DFT results

formula	symmetry	case	functional	remark	result
antipolar orthorhombic (Pbca) ZrO2 with Y on 6.25% of the cation sites and compensating vacancies on 1.56% of the O sites, with the dopants filling adjacent cation planes in turn, normal to the polar phase's c axis	-	Zr30Y2O63 supercell, zero stress	HSE06 on r2SCAN+rVV10 geometries	not checked against measurements	energy referenced to the polar Pca21 structure -4.9 meV per formula unit
gaseous In(allyl)Me2	-	name: (allyl)dimethylindium	ωB97M-V without VV10//ωB97X-D3(BJ)	not checked against measurements	isotropic static electronic polarizability 15.4 Å³
reaction Co(EtCp)* → Co(cyclo[C(CHCH3)CHCHCHCH])* + H* on Si-terminated CoSi2(111)	-	-	optB88-vdW//rev-vdW-DF2	the same calculation in rev-vdW-DF2 missed its lab check	energy barrier for the surface reaction from the adsorbed initial state 1.10 eV
h-BN	-	Ga dopant on a B site, dopant-favourable growth limit, (Δμ_Ga, Δμ_B) = (-0.39, -1.77) eV with respect to the elements	r2SCAN+rVV10 with HSE06 band edges	not converged with the cell's size; not checked against measurements	defect formation energy at the valence band maximum (q = 0) 3.05 eV; defect formation energy at the valence band maximum (q = -1) 7.77 eV; defect formation energy at the valence band maximum (q = -2) 12.31 eV; formation energy with the Fermi level at midgap 3.05 eV
clean (0001) facet of Ru	-	reaction Ru(tmm)(CO)3 → C7H5O3Ru* + H* (by C-H scission; Ru(tmm)(CO)3 = tricarbonyl(trimethylenemethane)ruthenium) at a full inhibitor layer of 1,2,4-triazole (bound by triazole → C2H3N3*; 3.8 per nm²), less one molecule per cell,, in-plane cell area 1.57 nm²	optB88-vdW//r2SCAN+rVV10	not checked against measurements; the inhibitors move aside, over an unknown barrier; the top may be a constrained point on the way into the layer	transition-state energy relative to the separated reactants -0.65 eV; inhibitor-induced shift in transition-state energy (inhibited minus uninhibited surface, each at its best site) 2.08 eV
fluorinated rutile GeO2(110), with 5.6 terminal F and 5.6 bridging F per nm²	-	etch step *GeF2 + HCl(g) → *GeF2-Cl + H (on 1 O) (HCl splitting its H-Cl bond), at a site with one Ge that starts bonded to O at 1.84, O at 1.84, O at 1.86, O at 1.86, F at 1.92 and F at 1.92 Å, 1.07 nm² cell	r2SCAN+rVV10	sensitive to the slab's thickness; charges from the smooth valence density	Bader effective charge of the reacting Ge atom at the reaction's saddle point 2.40 e; Bader effective charge of the reacting O atom at the reaction's saddle point -1.28 e; Bader effective charge of the reacting Cl atom at the reaction's saddle point -0.38 e; Bader effective charge of the reacting H atom at the reaction's saddle point 0.64 e
V_N near the interfaces of Si3N4 on polar-terminated GaN	-	6.0-Å depth in GaN relative to interface 2, (000-1) (N-polar) GaN face adjoining Si3N4, bonded to 4 Ga atoms	HSE06	one site in one model; this method missed its lab check	isotropic Ga-69 hyperfine coupling constant of the atom with the largest spin density, charge state +2 47.6 MHz
gas-phase dissociative ionization e⁻ + RuCpCl → RuCl⁺ + Cp + 2 e⁻	-	-	r2SCAN-D4//ωB97X-D3(BJ)	not checked against measurements	thermochemical threshold at 0 K 12.50 eV
the reaction CH3CCHCCH2* → CH3CCHCCH* + H* on Al/Co-terminated CoAl(110)	-	-	rev-vdW-DF2	not checked against measurements	ΔEr (each adsorbed species calculated separately) -0.69 eV
TiN	Fm-3m	(110)[001] shear loading, all other σij = 0	r2SCAN	-	Ti-N bond length (most elongated bond of this type) under a shear strain of 0% 2.116 Å; Ti-N bond length (most elongated bond of this type) under a shear strain of 1.4% 2.116 Å; Ti-N bond length (most elongated bond of this type) under a shear strain of 3.5% 2.116 Å; Ti-N bond length (most elongated bond of this type) under a shear strain of 7% 2.118 Å; Ti-N bond length (most elongated bond of this type) under a shear strain of 10.5% 2.122 Å; Ti-N bond length (most elongated bond of this type) under a shear strain of 14% 2.127 Å
gas-phase electron-impact dissociative ionization BF2(NH2) + e⁻ → NH2⁺ + BF2 + 2e⁻	-	-	ωB97M-V//ωB97X-D3(BJ)	not checked against measurements	thermochemical threshold at 0 K 17.00 eV
second intermediate in the aqueous cleavage of the Ti-O bond of Ti(OH)3-OSi(OH)3 (a cluster model of a silicate of Ti) by HF2⁻	-	3 further explicit waters, etchant at 1 mol/L, a path on which the metal first binds the new group; at this point: with the bond whole and a new group other than water on the metal	B3LYP-D4/C-PCM	-	Ti(central)–O(leaving) bond length 1.867 Å
amorphous InGaZnO_x (In/Ga/Zn molar ratio 1/1/2)	-	Ga atom (neighbours O at 1.83, 1.84 and 1.85 Å; H at 1.62 Å; nearest metal Ga at 3.08 Å; 1.62 Å from the defect) at an O vacancy holding one H (charge -1; as H on metal; the missing O was bonded to 2 Ga and 1 Zn; nearest metals In at 1.8 Å, Zn at 2.1 Å, Ga at 2.7 Å, In at 3.0 Å and Ga at 3.1 Å)	r2SCAN	such values missed their lab check; a learned potential made the glass; it may ionize in a larger cell; metals trap two of the electrons, and in HSE06 such forms are almost never as stable as charge +1	⁷¹Ga quadrupolar coupling constant C_Q -13.4 MHz; quadrupolar asymmetry 0.53
amorphous In-Zn oxide (In:Zn = 2:1)	-	In atom (neighbours O at 2.04, 2.06, 2.14, 2.15 and 2.41 Å; nearest metal In at 3.07 Å; 5.38 Å from the defect) at an O vacancy (charge +1; the missing O was bonded to 4 In; nearest metals In at 2.0 Å, In at 2.3 Å, In at 2.4 Å, In at 2.8 Å and Zn at 3.7 Å)	HSE06 on r2SCAN geometries	not checked against measurements; a learned potential made the glass; the structure isn't a minimum in HSE06; it may ionize in a larger cell; this method's Ga and In couplings were 30 to 70% too small in two measured radicals; the isotropic part lacks core polarization; this form is never the stable one in HSE06	¹¹⁵In Fermi contact hyperfine coupling 78.7 MHz; smallest-magnitude principal value of the ¹¹⁵In hyperfine tensor 76.5 MHz; principal ¹¹⁵In hyperfine coupling constant of intermediate magnitude 76.7 MHz; strongest principal hyperfine coupling to the indium-115 nucleus 82.9 MHz
GeSi3	P-4m2	Cr in an interstitial position, alloy with ordered site occupancies	DD-RSH-CAM	-	closest chromium–silicon distance, charge state +1 2.50 Å; closest chromium–silicon distance, charge state 0 2.50 Å
Si-I	-	substitutional Mg impurity, net magnetization 1 μB (q = -1), 0 μB (q = -2)	HISS	such barriers missed their lab check, and real ones can be far lower	Eb,n (classical, CC diagram, q = -1 before capture) 0.08 eV; non-radiative electron-capture barrier by Marcus theory, starting from charge state -1 0.07 eV; nonradiative hole capture barrier in the Marcus approximation, charge state -2 before capture 0.82 eV
clean (111) facet of Cu	-	reaction MoCl5 → MoCl4* + Cl*, in-plane cell area 0.88 nm²	rev-vdW-DF2//r2SCAN+rVV10	r2SCAN+rVV10 missed its lab check on barriers	ΔE‡ (from the adsorbed state) 0.24 eV; transition-state energy relative to the separated reactants -2.39 eV
Ga2O3 (amorphous)	-	O atom (neighbours Ga at 1.82 Å (which has 4 O), Ga at 1.98 Å (5 O), Ga at 2.00 Å (5 O)), melt-quench model no. 4, without defects, 1 eV smearing, energy calibration from the experimental ZnO peak position	LAK with a full core hole on r2SCAN geometries	not checked against measurements; a learned potential made the glass	O K-edge absorption intensity at the top of peak 1 of 4 (as a cross section) 0.99 Mb; oxygen K-edge photoabsorption cross section at peak 2 of 4 0.78 Mb; O K-edge absorption cross section at the 3rd of 4 peaks 0.99 Mb; O K-edge XAS peak cross-section (peak 4 of 4) 0.40 Mb
clean (110) facet of W	-	tricarbonyl(trimethylenemethane)ruthenium adsorbed on a full inhibitor layer of butanal (bound by butanal → C4H7O* + ½ H2; 4.0 per nm²), in-plane cell area 1.48 nm²	transition-state theory on optB88-vdW//r2SCAN+rVV10	not checked against measurements; with estimated vibrations	base-10 logarithm of the rate constant for desorption of the intact molecule in s⁻¹ at 150 °C 12.4
the gas-phase reaction Cu(hfac)2(NHMe2) → Cu(hfac)2 + HNMe2	-	hfac: hexafluoroacetylacetonato	ωB97M(2)//PBE0-D3(BJ)	this method missed its lab check	BDE_298 87.1 kJ mol⁻¹
amorphous Ta2O5 film surface with an areal OH density of 4.7/nm²	-	reaction [C5H7O2]* + MoCl5 → Cl* + [C5H7O2]MoCl4* at a full inhibitor layer of acetylacetone (enol) (bound by Hacac + OH* → C5H7O2* + H2O; 3.1 per nm²), supercell area 1.27 nm², p_gas = 10 Pa	transition-state theory on optB88-vdW//r2SCAN+rVV10	not checked against measurements; a higher saddle may lie on the way; an unconfirmed saddle; in the adsorbed product the ligand only bridges to the surface; one patch of a glass that a learned potential made; the product can fall back, so it assumes a further step that takes 1 s; the slab has a lower form; with estimated vibrations	log10 of the net turnover frequency in s⁻¹ at 250 °C, neglecting competing reactions -7.2; log10 of the net turnover frequency in s⁻¹ at 400 °C, neglecting competing reactions -8.5; log10 of the net turnover frequency in s⁻¹ at 550 °C, neglecting competing reactions -9.3
amorphous In_4Ga_1Zn_1O_x	-	-	DD-RSH-CAM (Thomas-Fermi range)	a learned potential made the glass; this method's gaps are too wide, to judge by measurements; larger cells give narrower gaps	calculated Eg (incl. band tails) 3.70 eV
wurtzite GaN	-	As dopant on a Ga site, charge state +2, free-carrier scattering neglected, defect concentration 1 × 10²⁰ cm⁻³, T = 300 K, RTA	PBEsol (partly with r2SCAN force constants) + T-matrix and Boltzmann transport	the same calculation in r2SCAN missed its lab check on dopants that give free carriers; the defect's scattering is probably a little low	phonon frequency at 50% cumulative lattice thermal conductivity 2.5 THz; phonon mean free path (MFP) at which cumulative κ reaches 50% of the total 630 nm
amorphous Si3N4 with 4.3 NH2 and 4.3 NH per nm²	-	surface Si atom (bonded to 3 N, and to O of the adsorbate; 2.4 Å below the adsorbate-free surface's top heavy atom) beside reacted CO2 (turned into CH2NO2 (with NH2 from the slab, on Si)), coverage 0.86 per nm²	r2SCAN+rVV10	one small patch, and a learned potential made the glass; the surface is metastable, as it has a lower form; other products may be lower	minimum Si–N bond length 1.67 Å; longest Si-N bond distance 1.70 Å; bond length between surface Si and adsorbate O 1.68 Å
gas-phase reaction CuCl + N2H4 → Cu(NH2NH) + HCl	-	-	collision-limit rate theory on ωB97M-V//ωB97X-D3(BJ)	this method missed its lab check on rates; no saddle was found, and the real rate may be far lower; the pair may be trapped as a complex	decadic logarithm of an upper limit on the probability that a collision results in reaction at 100 °C in the high-pressure limit -20.6; decadic logarithm of an upper limit on the probability that a collision results in reaction at 200 °C in the high-pressure limit -16.2; decadic logarithm of an upper limit on the probability that a collision results in reaction at 300 °C in the high-pressure limit -13.3; decadic logarithm of an upper limit on the probability that a collision results in reaction at 400 °C in the high-pressure limit -11.2
an O vacancy near the interface of Al2O3 on 4H-SiC(0001)	-	5.3 Å into the amorphous Al2O3 from interface 2, the C face, (000-1), of 4H-SiC against Al2O3, at a site bonded to 3 Al	HISS	one site in one model; a metastable level in HSE06; not converged with the cell's size; the same calculation in HSE06 missed its lab check	(+1/0) charge transition level above the VBM of 4H-SiC 2.09 eV
reaction Rh(acac)(CO)2* → Rh(acac)(CO)* + CO* on Rh(111)	-	acac: acetylacetonate	harmonic transition-state theory on optB88-vdW//rev-vdW-DF2	the same calculation in rev-vdW-DF2 missed its lab check on barriers	log10 of the forward rate constant in s⁻¹ at 200 °C 10.5; log10 of the forward rate constant in s⁻¹ at 300 °C 10.9; log10 of the forward rate constant in s⁻¹ at 400 °C 11.3; log₁₀(k_−1/s⁻¹), reverse step, per site with θ = 1 for each reacting adsorbate, T = 300 °C 9.9; log10 of the reaction probability per incident gas molecule at 300 °C 0.0
HfSi	Pnma	off-center Cl on the Si site	PBEsol + defect scattering theory	not checked against measurements; only the initial slope, as a whole at.% may add far less; spin-orbit coupling would change it	Δρ0,avg/c in the dilute limit 32.6 μΩ cm per at.%
MgO	Fm-3m	Co dopant on a Mg site	HSE06	this method missed its lab check on levels	0–0 transition energy for hole capture starting from charge state -1 5.10 eV; relaxation energy for hole capture in charge state -1 1.25 eV; average phonon energy ⟨ħω⟩ for hole trapping at a defect of charge -1 75 meV; lower bound to the Huang-Rhys S factor for hole capture at a centre in charge state -1 16.7; classical hole capture barrier (q = -1) 2.95 eV; peak emission energy Eem for hole capture at charge -1 (if radiative) 3.85 eV
amorphous In-Ga-Zn oxide (In:Ga:Zn = 4:2:3)	-	In atom (bonded to 6 O; 2.81 Å from the defect) at interstitial H (charge -1; as a hydroxyl; nearest metals Zn at 2.3 Å, Zn at 2.5 Å, Zn at 2.7 Å, In at 2.7 Å and In at 2.8 Å)	LAK on r2SCAN geometries	such values missed their lab check, which had only other elements; a learned potential made the glass; it may ionize in a larger cell; metals trap two of the electrons, and in HSE06 such forms are almost never as stable as charge +1	¹¹⁵In quadrupolar coupling constant C_Q 188 MHz
[WO(OH)2(H2O)3]+ (solvent: water)	-	distorted octahedron, spin multiplicity 2	ωB97M-V/SMD//B3LYP-D4 with no outer waters	-	Wiberg bond index (WBI) of the W–oxo bond 1.81; min. W–O(hydroxo) Wiberg bond order (WBO) 0.81; largest W–hydroxide Wiberg bond order 0.82; min. W–O(aqua) Wiberg bond order (WBO) 0.25; maximum W–OH₂ Wiberg bond index 0.34
the gas-phase dissociative electron attachment e⁻ + HfCp2 → HfCp + Cp⁻	-	-	ωB97M-V//ωB97X-D3(BJ)	not checked against measurements; a ground state's spin is unsure	thermochemical threshold at 0 K 2.73 eV